We ran ωB97M-V//ωB97X-D3(BJ) on the gas-phase dissociation Pd(OH)(Me-amd)⁻ → Pd(OH) + Me-amd⁻ (Me-amd: N,N'-dimethylacetamidinato) (remark: not checked against measurements) and found that its ΔE of dissociation at 0 K is 2.34 eV.
When a Ga atom (bonded to 5 O at 1.88 to 2.02 Å) (the lower in coupling of 2 such) in indium gallium oxide (amorphous, 1 In per 2 Ga) (non-defective cell, melt-quench realization 5) is calculated with r²SCAN with semicore states (remark: such values missed their lab check; a learned potential made the glass), the ⁷¹Ga quadrupolar coupling constant C_Q is -11.6 MHz.